DFT results

rutile (TiO₂), N_O defect, best-case growth conditions for incorporation, μ_N = -1.03 eV and μ_O = -3.54 eV with the elemental standard states as zero by r²SCAN with HSE06 band edges (remark: an unsure finite-size correction; not checked against measurements) -> formation energy with Fermi level at valence band top (charge +5) -4.20 eV
amorphous InGaZnO4 (cooled at 270 K/ps), O atom (bonded to 2 In and 2 Zn at 2.00 to 2.27 Å), defect-free, quenched sample 3 by DFT (r2SCAN) (remark: such values missed their lab check; a learned potential made the glass; the sign means little, as η is near 1) -> quadrupole coupling C_Q of ¹⁷O -2.22 MHz, field-gradient asymmetry η 0.94
isolated slab with 6 metal-atom layers built from bulk ferroelectric Pca21 ZrO₂ in the (010) orientation, c as polar axis, both surfaces N-substituted, each with 1 × 2 N replacing 1 × 3 O per 27 Å² by r²SCAN+rVV10 (remark: the same calculation in HSE06 missed its lab check; the k-mesh can miss a band edge) -> ionisation energy (from the bulk band edge, mean of both faces) 6.02 eV
the gas-phase reaction ZnClBr → ZnBr + Cl by CCSD(T)//PBE0-D3(BJ) -> bond dissociation enthalpy at 298 K 429.7 kJ/mol
β-Si₃N₄, Siᵢ defect, ground-state configuration in each charge state by hybrid DFT (HSE06) (remark: the supercell may bias an open shell's anisotropy; not checked against measurements) -> lowest principal value of the elastic dipole (positive if it expands the crystal) (charge +1, Fermi level at the valence band top) 0.0 eV, middle principal value of the elastic dipole (positive if it expands the crystal) (charge +1, Fermi level at the valence band top) 9.8 eV, highest principal value of the elastic dipole (positive if it expands the crystal) (charge +1, Fermi level at the valence band top) 9.8 eV
SiCl₃CHSiCl₃ + H⁺ + 2e⁻ channel in the electron ionization of gas-phase CH₂(SiCl₃)₂, parent molecule: bis(trichlorosilyl)methane by CCSD(T)//ωB97X-D3(BJ) (remark: not checked against measurements) -> thermochemical threshold energy at 0 K 17.87 eV
HF₂⁻ attack on a Si(NH₂)₃-NHSi(CH₃)₃ cluster representing SiCN with Si–N bond rupture in aqueous medium, extra explicit waters: 3, etchant: 1 M, mechanism: associative by PBE0-D3(BJ)/SMD//B3LYP-D4 (remark: this method missed its lab check) -> Gibbs energy of the fourth transition state relative to the separated reactants (Si-N breaks, 25 °C) 13.8 kJ/mol, Gibbs energy of the product complex relative to the separated reactants (25 °C) -17.0 kJ/mol
LuAl₃ in Pm3̄m, Luᵢ defect, in an interstitial hole (non-split), lowest formation energy among the sites found by PBEsol + dilute-defect thermodynamics (remark: not checked against measurements) -> effective (Arrhenius) formation energy at 300 °C (stoichiometric crystal) 3.81 eV, effective (Arrhenius) formation energy at 300 °C (0.2 at.% excess Al) 5.00 eV, effective (Arrhenius) formation energy at 300 °C (0.2 at.% excess Lu) 2.25 eV
t-phase Hf₀.₅Zr₀.₅O₂ (P42/nmc) with 6.25% Gd (cation-site basis) and 1.56% compensating O vacancies (O-site basis), epitaxially strained to the (001) plane of the polar phase at 0% biaxial strain, in its own lowest-energy orientation, single Hf₁₅Zr₁₅Gd₂O₆₃ SQS by DFT (r2SCAN) (remark: the same calculation in r2SCAN+rVV10 missed its lab check; the tetragonal cell is distorted, and is tetragonal only on average) -> mean static permittivity (at fixed strain) 33.8, static permittivity normal to the film (at fixed strain, with its fourfold axis in the film's plane) 40.6, lowest principal static permittivity (at fixed strain) 20.7, middle principal static permittivity (at fixed strain) 39.8, highest principal static permittivity (at fixed strain) 40.8
clean Mo(110) surface, Cl atom (bonded to 3 Mo of the surface) of reacted HfCp2Cl2 (split into C10H9ClHf (on Mo), H (on Mo) and Cl (on Mo)), surface coverage 0.89 nm⁻² by r²SCAN on r²SCAN+rVV10 geometries (remark: other products may be lower) -> Bader charge of Cl (ground state) -0.68 e, Bader charge of Cl (with the core hole, counting its charge) -0.13 e, adsorbate's gain of Bader electrons with the core hole (which overstates the charge transfer) 0.53
pyridine adsorbed on bare TiN(111), ending in Ti, molecular adsorbate, areal density 1.08 nm⁻² by r²SCAN+rVV10 (remark: may include a change of the slab's magnetic state; the slab's magnetism is unchecked; the slab's magnetism is probably much exaggerated) -> shortest bond from adsorbate C to surface Ti 2.30 Å, shortest bond from adsorbate N to surface Ti 2.10 Å, largest change in C-C bond length on adsorption 0.150 Å, largest change in C-N bond length on adsorption 0.143 Å
hydroxylated α-Al₂O₃(0001) (15.3 bridging OH/nm²), band of the Al-O stretch of OH bonded to two Al and Hf (mixed with the skeletal bend at Al bonded to six O; motion of the slab's own bonds; one mode per cell) at the reacting site after the step O-H* + HfI4 → O-HfI3* + HI, slab model with a cell area of 1.4 nm² by DFT (PBEsol) (remark: not checked against measurements; the product may have lower forms; less sure, as it couples to atoms that were held; rough, from few k-points) -> infrared intensity (per cell, summed over both in-plane directions) 220 km/mol